When Cd3BeS2Se2 in R3m is calculated with DFT (LDA), the E_form is -0.63 eV/atom.
When Pb3Ge7 in R3m is calculated with MS-PBEl (remark: doubtful: it includes the strain energy of another functional's geometry), the E_form is 0.19 eV/atom.
When rhombohedral AuBa2O2Cl in R-3m is calculated with DFT-PBEsol, the E_form is -2.14 eV/atom.
We ran DFT-r2SCAN on Cu2Pb3Se2Te3 in R3m and found that its E_form is -0.26 eV/atom.
As measured, AlP (F-43m) has a formation enthalpy of -166.5 kJ/mol, or -0.8628 eV/atom (single crystal, 298 K). When rock-salt aluminium phosphide is calculated with BLYP, the E_form is -0.39 eV/atom.
When tetragonal HfVCN in I-4m2 is calculated with r²SCAN+SOC, the E_form is -1.11 eV/atom.
We ran DFT-PBEsol on hexagonal Ir3Rh3V2 in P-6m2 and found that its E_form is -0.47 eV/atom.
When MgScTa in I4mm is calculated with DFT-PBEsol, the E_form is 0.12 eV/atom.
We ran MS0 on Rb2LiIrO6 in Fm-3m and found that its E_form is -1.09 eV/atom.
We ran DFT-r2SCAN on rhombohedral Sn8SSe3Te4 in R-3m and found that its E_form is -0.33 eV/atom.
We ran WC on rhombohedral BiZn3Ca3P2H3 in R3 (remark: doubtful: it includes the strain energy of another functional's geometry) and found that its E_form is -0.61 eV/atom.
When cubic CdBa2SeO6 in Fm-3m is calculated with DFT-HSE06, the E_form is -1.73 eV/atom.
When rhombohedral ZnBa2Si in R3m is calculated with DFT-PBEsol, the E_form is -0.33 eV/atom.
We ran DFT (LDA) on rhombohedral ZrHf2Se6 in R-3 and found that its E_form is -1.34 eV/atom.
When SbS2 in C2/m is calculated with r²SCAN+D3(BJ)-ATM+SOC (remark: doubtful: it includes the strain energy of another functional's geometry), the E_form is -0.32 eV/atom.
When triclinic ZrHf3O8 in P1 is calculated with r²SCAN+D3(BJ)-ATM (remark: doubtful: it includes the strain energy of another functional's geometry), the E_form is -3.80 eV/atom.
We ran DFT-r2SCAN on tetragonal ZnMoNb2 in P4/mmm and found that its E_form is -0.09 eV/atom.
When tetragonal AgTiZr in P4/nmm is calculated with r²SCAN-L, the E_form is -0.04 eV/atom.
When orthorhombic In3P2As in Imm2 is calculated with DFT-r2SCAN, the E_form is -0.37 eV/atom.
When monoclinic Sr2ZnPBi in P2_1/m is calculated with DFT-r2SCAN, the E_form is -1.00 eV/atom.
We ran optB88-vdW on Ta2WPtSe8 in P3m1 and found that its E_form is -0.52 eV/atom.
When monoclinic Pt7AgGe2 in Cm is calculated with optB88-vdW, the E_form is -0.10 eV/atom.
We ran DFT-PBEsol on SrIrZn2 in R3m and found that its E_form is -0.24 eV/atom.
We ran DFT-r2SCAN on orthorhombic Zn2CdS3 in Imm2 and found that its E_form is -0.91 eV/atom.
When rhombohedral ScBaB2O6 in R-3 is calculated with OFR2, the E_form is -2.75 eV/atom.
We ran PET-OMat-S (machine-learned potential) on tetragonal Al2Pt5Sc in I4/mmm and found that its E_form is -1.07 eV/atom.
When cubic RhIrY2 in Fm-3m is calculated with RPA@r²SCAN, the E_form is -0.90 eV/atom.
When monoclinic In3AlCa2O8 in Pm is calculated with DFT (LDA), the E_form is -2.43 eV/atom.
We ran DFT-r2SCAN on monoclinic GaInSe3 in Cc and found that its E_form is -0.69 eV/atom.
We ran PET-OMat-S+D3(BJ) (machine-learned potential) on triclinic Hg2PI2 in P-1 and found that its E_form is -0.31 eV/atom.
When MgCdS2 in P4/mmm is calculated with optB88-vdW, the E_form is -1.14 eV/atom.
When tetragonal yttrium orthoniobate is calculated with DFT (LDA) (remark: doubtful: it includes the strain energy of another functional's geometry), the E_form is -3.59 eV/atom.